ordered SnS0.8Se0.2 [I4/mmm] by PET-OMAD-S (machine-learned potential) (remark: without LO-TO splitting) → highest-frequency Γ mode without LO–TO splitting 195 cm⁻¹